DFT results

4H-SiC (P63mc), B(C), 4H polytype, quasi-cubic (k) C site, neutral, 1 unpaired electron, 1e20 defects/cm³, averaged over directions by HSE06 (partly with r2SCAN force constants) + T-matrix and Boltzmann transport (remark: the same calculation in r2SCAN missed its lab check; leaves out scattering by the defect's spin or reorientation; rough, as its electronic state depends on the k-points; the force constants are rough) → lattice thermal conductivity reduction at room temperature 62 %, 1/κ_defective − 1/κ_pristine at room temperature 3.5 m K/kW
ZnInGaO4 (R3m), Co on Ga's site, ordered model, neutral, 2 unpaired electrons, 1e20 defects/cm³, averaged over directions by HSE06 (partly with r2SCAN force constants) + T-matrix and Boltzmann transport (remark: the same calculation in r2SCAN missed its lab check; leaves out scattering by the defect's spin or reorientation; the real, disordered material conducts heat much less well; probably a little high, from the phonon mesh) → lattice thermal conductivity reduction at room temperature 1.6 %, 1/κ_defective − 1/κ_pristine at room temperature 0.66 m K/kW
cubic BAs (F-43m), P(B), charge +2, no free-carrier scattering, 1e20 defects/cm³ by r2SCAN + T-matrix and Boltzmann transport (remark: this method missed its lab check on dopants that give free carriers) → lattice thermal conductivity reduction at room temperature 80 %, 1/κ_defective − 1/κ_pristine at room temperature 2.8 m K/kW
wurtzite AlN (P63mc), interstitial O, charge +1, 1 unpaired electron, no free-carrier scattering, 1e20 defects/cm³, averaged over directions by r2SCAN + T-matrix and Boltzmann transport (remark: this method missed its lab check on dopants that give free carriers; the defect's scattering is probably a little low; leaves out scattering by the defect's spin or reorientation) → lattice thermal conductivity reduction at room temperature 46 %, 1/κ_defective − 1/κ_pristine at room temperature 2.5 m K/kW
zinc-blende GaP (F-43m), Zn on Ga's site, charge -1, no free-carrier scattering, 1e20 defects/cm³ by HSE06 (partly with r2SCAN force constants) + T-matrix and Boltzmann transport (remark: the same calculation in r2SCAN missed its lab check on dopants that give free carriers; the defect's scattering is probably a little low) → lattice thermal conductivity reduction at room temperature 16 %, 1/κ_defective − 1/κ_pristine at room temperature 1.7 m K/kW
zinc oxide ZnO, Na(Zn), charge -1, no free-carrier scattering, 1e20 defects/cm³, averaged over directions by HSE06 (partly with r2SCAN force constants) + T-matrix and Boltzmann transport (remark: the same calculation in r2SCAN missed its lab check on dopants that give free carriers; the defect's scattering is probably a little low) → lattice thermal conductivity reduction at room temperature 17 %, 1/κ_defective − 1/κ_pristine at room temperature 3.7 m K/kW
c-BN, Al(i), charge +3, no free-carrier scattering, 1e20 defects/cm³ by r2SCAN + T-matrix and Boltzmann transport (remark: this method missed its lab check on dopants that give free carriers; the defect's scattering is probably a little low) → lattice thermal conductivity reduction at room temperature 65 %, 1/κ_defective − 1/κ_pristine at room temperature 2.2 m K/kW
zincblende GeSi, In(Ge), ordered model, charge -1, no free-carrier scattering, 1e20 defects/cm³ by PBEsol (partly with r2SCAN force constants) + T-matrix and Boltzmann transport (remark: the same calculation in r2SCAN missed its lab check on dopants that give free carriers; the real, disordered material conducts heat much less well) → lattice thermal conductivity reduction at room temperature 49 %, 1/κ_defective − 1/κ_pristine at room temperature 8.8 m K/kW
magnesium oxide MgO, C(O), charge -2, no free-carrier scattering, 1e20 defects/cm³ by PBEsol (partly with r2SCAN force constants) + T-matrix and Boltzmann transport (remark: the same calculation in r2SCAN missed its lab check on dopants that give free carriers; the defect's scattering is probably a little low) → lattice thermal conductivity reduction at room temperature 16 %, 1/κ_defective − 1/κ_pristine at room temperature 3.6 m K/kW
zincblende AlP (F-43m), Cu(Al), charge -2, no free-carrier scattering, 1e20 defects/cm³ by HSE06 (partly with r2SCAN force constants) + T-matrix and Boltzmann transport (remark: the same calculation in r2SCAN missed its lab check on dopants that give free carriers; the defect's scattering is probably a little low) → lattice thermal conductivity reduction at room temperature 53 %, 1/κ_defective − 1/κ_pristine at room temperature 11 m K/kW
Ge, Se(Ge), charge +1, 1 unpaired electron, no free-carrier scattering, 1e20 defects/cm³ by HSE06 (partly with r2SCAN force constants) + T-matrix and Boltzmann transport (remark: the same calculation in r2SCAN missed its lab check on dopants that give free carriers; leaves out scattering by the defect's spin or reorientation; from a small supercell, whose images affect the defect strongly) → lattice thermal conductivity reduction at room temperature 40 %, 1/κ_defective − 1/κ_pristine at room temperature 10 m K/kW
monoclinic HfO2 (P21/c), La on Hf's site, charge -1, no free-carrier scattering, 1e20 defects/cm³, averaged over directions by HSE06 (partly with r2SCAN force constants) + T-matrix and Boltzmann transport (remark: the same calculation in r2SCAN missed its lab check on dopants that give free carriers; the defect's scattering is probably a little low; the host's anharmonic force constants fit less well than usual) → lattice thermal conductivity reduction at room temperature 17 %, 1/κ_defective − 1/κ_pristine at room temperature 15 m K/kW